tetragonal ordered AlAs0.5Sb0.5 (space group P4/mmm), under 2 GPa / PET-OMAD-S (machine-learned potential) (remark: without LO-TO splitting) / highest Γ-point phonon frequency 283 1/cm